r2SCAN run on ScHf2ZnN (P4/mmm) finished: nitrogen 2p occupation number per atom = 4.1, E_F-referenced center of mass of the occupied N 2p partial DOS = -5.44 eV
r2SCAN run on Sr3ZnGe3 (C2/m) finished: zinc 3d occupation number per atom = 10, E_F-referenced center of mass of the occupied Zn 3d partial DOS = -7.82 eV, germanium 4s occupation number per atom = 1.6, E_F-referenced center of mass of the occupied Ge 4s partial DOS = -8.57 eV, germanium 4p occupation number per atom = 3.7, E_F-referenced center of mass of the occupied Ge 4p partial DOS = -2.41 eV
r2SCAN+rVV10 run on SrMgAsBr (R-3m) finished: arsenic 4s occupation number per atom = 1.8, centre of gravity of the occupied As 4s states with respect to the top of the valence band = -9.56 eV, arsenic 4p occupation number per atom = 5.0, centre of gravity of the occupied As 4p states with respect to the top of the valence band = -1.40 eV, bromine 4p occupation number per atom = 5.7, centre of gravity of the occupied Br 4p states with respect to the top of the valence band = -2.91 eV
r2SCAN run on Ti5B2Te (I4/mcm) finished: titanium 3d occupation number per atom = 3.0, E_F-referenced center of mass of the occupied Ti 3d partial DOS = -1.40 eV, boron 2p occupation number per atom = 2.7, E_F-referenced center of mass of the occupied B 2p partial DOS = -2.68 eV, tellurium 5s occupation number per atom = 1.6, E_F-referenced center of mass of the occupied Te 5s partial DOS = -13.26 eV
r2SCAN run on Sr8Ag2Zn (Cm) finished: silver 4d occupation number per atom = 9.9, E_F-referenced center of mass of the occupied Ag 4d partial DOS = -4.91 eV, zinc 3d occupation number per atom = 10, E_F-referenced center of mass of the occupied Zn 3d partial DOS = -7.19 eV
r2SCAN run on La2IrPdCu (P4/nmm) finished: palladium 4d occupation number per atom = 9.3, E_F-referenced center of mass of the occupied Pd 4d partial DOS = -3.09 eV, copper 3d occupation number per atom = 9.8, E_F-referenced center of mass of the occupied Cu 3d partial DOS = -2.59 eV
r2SCAN+rVV10 run on RbSmS2 (R-3m) finished: rubidium 4p occupation number per atom = 6.0, centre of gravity of the occupied Rb 4p states with respect to the top of the valence band = -10.00 eV, samarium 5d occupation number per atom = 1.8, sulfur 3p occupation number per atom = 4.9, centre of gravity of the occupied S 3p states with respect to the top of the valence band = -1.29 eV
r2SCAN+rVV10 run on C12H6N4O2S2 (P21/c) finished: nitrogen 2p occupation number per atom = 3.3, centre of gravity of the occupied N 2p states with respect to the top of the valence band = -4.26 eV, sulfur 3p occupation number per atom = 3.7, centre of gravity of the occupied S 3p states with respect to the top of the valence band = -3.61 eV
r2SCAN run on SrAu3Ga4 (P4/mmm) finished: gold 5d occupation number per atom = 9.6, E_F-referenced center of mass of the occupied Au 5d partial DOS = -5.26 eV, gallium 4s occupation number per atom = 1.3, E_F-referenced center of mass of the occupied Ga 4s partial DOS = -6.19 eV, gallium 4p occupation number per atom = 2.2, E_F-referenced center of mass of the occupied Ga 4p partial DOS = -3.67 eV
r2SCAN run on CoRuAlSi (Pmmm) finished: silicon 3p occupation number per atom = 2.7, E_F-referenced center of mass of the occupied Si 3p partial DOS = -5.43 eV
r2SCAN+rVV10 run on SrBi5O9 (P1) finished: bismuth 6s occupation number per atom = 1.6, E_F-referenced center of mass of the occupied Bi 6s partial DOS = -9.43 eV, bismuth 6p occupation number per atom = 1.4, E_F-referenced center of mass of the occupied Bi 6p partial DOS = -4.72 eV, oxygen 2p occupation number per atom = 5.0, E_F-referenced center of mass of the occupied O 2p partial DOS = -3.49 eV
r2SCAN run on NbRuAs (P-62m) finished: arsenic 4p occupation number per atom = 3.4, E_F-referenced center of mass of the occupied As 4p partial DOS = -5.37 eV
r2SCAN+U run on MgNiMoO(PO4)2 (Pnma) finished: nickel 3d occupation number per atom = 8.2, centre of gravity of the occupied Ni 3d states with respect to the top of the valence band = -3.44 eV, molybdenum 4d occupation number per atom = 3.7, centre of gravity of the occupied Mo 4d states with respect to the top of the valence band = -4.13 eV, phosphorus 3p occupation number per atom = 1.0, centre of gravity of the occupied P 3p states with respect to the top of the valence band = -7.04 eV
r2SCAN run on IrGe2 (I4/mcm) finished: iridium 5d occupation number per atom = 8.0, E_F-referenced center of mass of the occupied Ir 5d partial DOS = -3.61 eV, germanium 4s occupation number per atom = 1.5, E_F-referenced center of mass of the occupied Ge 4s partial DOS = -8.95 eV, germanium 4p occupation number per atom = 2.6, E_F-referenced center of mass of the occupied Ge 4p partial DOS = -4.52 eV
r2SCAN run on HfCuIn (P63mc) finished: indium 5p occupation number per atom = 2.7, E_F-referenced center of mass of the occupied In 5p partial DOS = -2.60 eV
r2SCAN run on Cu6Ga2Al (C2/m) finished: aluminum 3p occupation number per atom = 2.5, E_F-referenced center of mass of the occupied Al 3p partial DOS = -4.80 eV
r2SCAN run on Mg3Pt12Ge (P4/mmm) finished: platinum 5d occupation number per atom = 9.0, E_F-referenced center of mass of the occupied Pt 5d partial DOS = -3.37 eV, germanium 4s occupation number per atom = 1.6, E_F-referenced center of mass of the occupied Ge 4s partial DOS = -8.57 eV, germanium 4p occupation number per atom = 2.6, E_F-referenced center of mass of the occupied Ge 4p partial DOS = -5.34 eV
r2SCAN run on K2PdHgH6 (Fm-3m) finished: potassium 3p occupation number per atom = 6.0, centre of gravity of the occupied K 3p states with respect to the top of the valence band = -14.23 eV, palladium 4d occupation number per atom = 9.0, centre of gravity of the occupied Pd 4d states with respect to the top of the valence band = -4.18 eV, mercury 5d occupation number per atom = 10, centre of gravity of the occupied Hg 5d states with respect to the top of the valence band = -6.60 eV
r2SCAN run on BaIr2GaGe (I4mm) finished: gallium 4p occupation number per atom = 2.4, E_F-referenced center of mass of the occupied Ga 4p partial DOS = -2.93 eV, germanium 4s occupation number per atom = 1.5, E_F-referenced center of mass of the occupied Ge 4s partial DOS = -9.04 eV, germanium 4p occupation number per atom = 3.0, E_F-referenced center of mass of the occupied Ge 4p partial DOS = -3.49 eV
r2SCAN+rVV10 run on Zr2NbTe4 (C2/m) finished: tellurium 5p occupation number per atom = 4.3, E_F-referenced center of mass of the occupied Te 5p partial DOS = -3.62 eV
r2SCAN run on Zr2VAlN (P4/mmm) finished: zirconium 4d occupation number per atom = 3.0, E_F-referenced center of mass of the occupied Zr 4d partial DOS = -2.50 eV, vanadium 3d occupation number per atom = 3.7, E_F-referenced center of mass of the occupied V 3d partial DOS = -1.88 eV, aluminum 3p occupation number per atom = 2.4, E_F-referenced center of mass of the occupied Al 3p partial DOS = -2.64 eV
r2SCAN run on La3RuAu (Pnma) finished: gold 5d occupation number per atom = 9.6, E_F-referenced center of mass of the occupied Au 5d partial DOS = -4.90 eV
r2SCAN run on Sc3AsN (Cmcm) finished: nitrogen 2p occupation number per atom = 4.2, E_F-referenced center of mass of the occupied N 2p partial DOS = -4.01 eV
r2SCAN run on La2Rh5InSi2 (P4/mbm) finished: lanthanum 5d occupation number per atom = 2.2, E_F-referenced center of mass of the occupied La 5d partial DOS = -3.37 eV, lanthanum 4f occupation number per atom = 0.2, E_F-referenced center of mass of the occupied La 4f partial DOS = -2.61 eV, rhodium 4d occupation number per atom = 8.4, E_F-referenced center of mass of the occupied Rh 4d partial DOS = -2.92 eV
r2SCAN+rVV10 run on Eu3SnI8 (R-3m) finished: europium 5d occupation number per atom = 1.3, europium 4f occupation number per atom = 7.0, centre of gravity of the occupied Eu 4f states with respect to the top of the valence band = -0.15 eV, tin 5s occupation number per atom = 2.0, centre of gravity of the occupied Sn 5s states with respect to the top of the valence band = -7.12 eV, tin 5p occupation number per atom = 1.6
r2SCAN+rVV10 run on LiAcSnSe3 (P21/m) finished: actinium 6d occupation number per atom = 1.8, actinium 5f occupation number per atom = 0.4, centre of gravity of the occupied Ac 5f states with respect to the top of the valence band = -2.31 eV, tin 5s occupation number per atom = 1.9, centre of gravity of the occupied Sn 5s states with respect to the top of the valence band = -5.39 eV, tin 5p occupation number per atom = 1.7
r2SCAN run on LaMg2Pd2Sn2 (R-3m) finished: tin 5s occupation number per atom = 1.5, E_F-referenced center of mass of the occupied Sn 5s partial DOS = -7.56 eV, tin 5p occupation number per atom = 3.3, E_F-referenced center of mass of the occupied Sn 5p partial DOS = -2.41 eV
r2SCAN run on wolframite-type gallium orthotantalate finished: gallium 4s occupation number per atom = 0.5, centre of gravity of the occupied Ga 4s states with respect to the top of the valence band = -5.87 eV, gallium 4p occupation number per atom = 0.7, centre of gravity of the occupied Ga 4p states with respect to the top of the valence band = -3.85 eV, tantalum 5d occupation number per atom = 2.3, centre of gravity of the occupied Ta 5d states with respect to the top of the valence band = -3.55 eV
r2SCAN run on NbFe4Ga (F-43m) finished: niobium 4d occupation number per atom = 4.4, E_F-referenced center of mass of the occupied Nb 4d partial DOS = -2.74 eV, iron 3d occupation number per atom = 6.8, E_F-referenced center of mass of the occupied Fe 3d partial DOS = -2.58 eV, gallium 4s occupation number per atom = 1.2, E_F-referenced center of mass of the occupied Ga 4s partial DOS = -7.52 eV
r2SCAN run on Sr2AlRuO6 (Fm-3m) finished: aluminum 3p occupation number per atom = 0.6, centre of gravity of the occupied Al 3p states with respect to the top of the valence band = -5.12 eV, ruthenium 4d occupation number per atom = 5.6, centre of gravity of the occupied Ru 4d states with respect to the top of the valence band = -4.65 eV, oxygen 2p occupation number per atom = 5.1, centre of gravity of the occupied O 2p states with respect to the top of the valence band = -3.19 eV
r2SCAN run on LaScAgIn (F-43m) finished: lanthanum 5d occupation number per atom = 2.5, E_F-referenced center of mass of the occupied La 5d partial DOS = -2.09 eV, lanthanum 4f occupation number per atom = 0.1, E_F-referenced center of mass of the occupied La 4f partial DOS = -1.42 eV, scandium 3d occupation number per atom = 1.5, E_F-referenced center of mass of the occupied Sc 3d partial DOS = -1.42 eV
r2SCAN run on LaScPd2Si2 (P-3m1) finished: lanthanum 5d occupation number per atom = 2.0, E_F-referenced center of mass of the occupied La 5d partial DOS = -2.20 eV, lanthanum 4f occupation number per atom = 0.2, E_F-referenced center of mass of the occupied La 4f partial DOS = -1.59 eV, scandium 3d occupation number per atom = 1.8, E_F-referenced center of mass of the occupied Sc 3d partial DOS = -2.42 eV